We ran HSE06@PBE on an ultrathin sheet of BP [P-6m2, #187] (3 layers thick) and found that its ionisation energy is 5.29 eV.